A substitutional N impurity at the B site (N_B) (3-fold site) in MgCrFe2B4 (Pmmm) (1 in 16) was studied in DFT (r2SCAN), where its maximum spin magnetic moment on a single atom equals 2.055 μB.
Within DFT-PBEsol, La3Mn2Sb3O14 (R-3m) is found to have a maximum spin magnetic moment on a single atom of 4.219 μB.
Within hybrid DFT (HSE06), a (100)-oriented dittmarite-type KH2MnPO5 surface (5.7 Å film) (remark: not the ground state) is found to have a maximum spin magnetic moment on a single atom of 4.560 μB.
MgNiP2O7 (C2) was studied in revTPSS, where its maximum spin magnetic moment on a single atom equals 1.678 μB.
BaTiF5 (C2/c) was studied in DFT-PBEsol, where its maximum spin magnetic moment on a single atom equals 0.735 μB.
Within r2SCAN+D3(BJ)-ATM, SrMoF6 (P312) is found to have a maximum spin magnetic moment on a single atom of 1.281 μB.
Within DFT-PBEsol, a (10-10)-oriented Tl2MnSnCl6 surface (R-3) (8.6 Å film) (remark: not the ground state) is found to have a maximum spin magnetic moment on a single atom of 4.245 μB.
V4MnIr5 (P4/mmm) was studied in GAM (remark: doubtful), where its maximum spin magnetic moment on a single atom equals 3.841 μB.
a (010)-oriented CoTiRhSe4 surface (Cm) (5.2 Å film) was studied in DFT (r2SCAN), where its maximum spin magnetic moment on a single atom equals 2.022 μB.
Within hybrid DFT (HSE06), Cs2RuF2I4 (I4/mmm) is found to have a maximum spin magnetic moment on a single atom of 1.743 μB.
a (010)-oriented MgVO3 surface (Cmcm) (20.3 Å film) was studied in MS1, where its maximum spin magnetic moment on a single atom equals 1.026 μB.
bixbyite gadolinium oxide was studied in DFT-PBEsol, where its maximum spin magnetic moment on a single atom equals 6.786 μB.
Within DFT-PBEsol, defect antifluorite Li6CoO4 is found to have a maximum spin magnetic moment on a single atom of 2.326 μB.
HgFeC4N4S4 (I-4) was studied in BLYP+U, where its maximum spin magnetic moment on a single atom equals 3.675 μB.
Within MS-B86bl, Mn2FeTaO6 (R3) is found to have a maximum spin magnetic moment on a single atom of 4.469 μB.
Co substituting for Hf in tetragonal SrHfO3 (I4/mcm) (1 in 6) was studied in DD-r2SCANH (remark: doubtful: the run may have ended in a false, metastable or unconverged electronic or spin state), where its maximum spin magnetic moment on a single atom equals 0.690 μB.
Within DFT (LDA), MnAuCuAl (F-43m) is found to have a maximum spin magnetic moment on a single atom of 3.336 μB, a magnetocrystalline anisotropy energy (positive for an easy axis) of 0.000 meV per atom, a magneto-crystalline anisotropy energy (MAE) per volume (positive values favour an easy axis) of 0.000 MJ/m³ and an orbital moment of the most magnetic element of 0.016 μB.
Within SCAN+rVV10, CsTiTeSe (Cc) is found to have a maximum spin magnetic moment on a single atom of 0.907 μB.
A substitutional P impurity at the O site (P_O) (site 2 of 2) in Sr5CaO6 (C2/m) (1 in 24) was studied in DFT-PBEsol (remark: doubtful: two programs disagree under PBEsol), where its maximum spin magnetic moment on a single atom equals 0.520 μB.
a (010)-oriented SrMn2F6 surface (C2/m) (4.1 Å film) was studied in hybrid DFT (HSE06) (remark: not the ground state), where its maximum spin magnetic moment on a single atom equals 4.293 μB.
Within hybrid DFT (HSE06), rutile vanadium dioxide (P42/mnm) is found to have a maximum spin magnetic moment on a single atom of 0.889 μB.
Within DFT (r2SCAN), a (001)-oriented nickel tungstate surface (P21/c) (5.0 Å film) is found to have a maximum spin magnetic moment on a single atom of 1.654 μB.
RbFeO6I (P312) was studied in rMS-RPBEl, where its maximum spin magnetic moment on a single atom equals 1.706 μB.
Within DFT (r2SCAN), Te substituting for Cl in Cs4HClBr2 (P2/m) (1 in 4) (remark: doubtful) is found to have a maximum spin magnetic moment on a single atom of 0.783 μB.
Within DFT (r2SCAN), a substitutional Fe impurity at the Pt site (Fe_Pt) in Pt2NiCu3 (C2/m) (1 in 12) is found to have a maximum spin magnetic moment on a single atom of 3.293 μB.
a (11-20)-oriented Mn2IrN surface (P-6m2) (4.0 Å film) was studied in HSEsol, where its maximum spin magnetic moment on a single atom equals 3.736 μB.
Within DFT (r2SCAN), Ba6RuOsN6O (R3) is found to have a maximum spin magnetic moment on a single atom of 0.741 μB and an energy relative to the composition-weighted average of Ba6Os2N6O and Ba6Ru2N6O in their R-3 forms of -3.370 meV per atom.
Cu2Ti3O8 (C2/m) was studied in WC (remark: not the ground state; doubtful), where its maximum spin magnetic moment on a single atom equals 0.021 μB.
Cs2MoOBr5 (I4mm) was studied in AM05, where its maximum spin magnetic moment on a single atom equals 0.834 μB.
The (110) surface of CsMoO3 (P21/m) (8.0 Å film) was studied in r2SCAN+rVV10, where its maximum spin magnetic moment on a single atom equals 0.946 μB.
A neutral interstitial H atom (H_i) in CrAsSe (P213) (24-atom cell) was studied in hybrid DFT (HSE06) (remark: doubtful: the result may have an error that comes from the set-up or the analysis), where its maximum spin magnetic moment on a single atom equals 3.182 μB.
Within DFT-PBEsol, the (110) surface of cesium hexachlororuthenate(IV) (Fm-3m) (3.6 Å film) is found to have a maximum spin magnetic moment on a single atom of 1.318 μB.